Crystal, Symmetry, Theory, Remark, Magnetic moment [μB per atom]
NiMoN2, P-6m2, DFT (r2SCAN), the magnetic order is undecided, 0.10
ordered Ba1.5Sr0.5Ge, P2_1/m, DFT (r2SCAN), -, 0.00
SrCa16Cu31O63F, P1, r2SCAN+U, -, 0.00
Sr3Sn2Se5, C2/m, r2SCAN+rVV10, -, 0.00